r²SCAN predicts that the BaPd2InAl (100) surface [#129] (4.6 Å film) has a surface energy per unit area of 0.74 J/m2.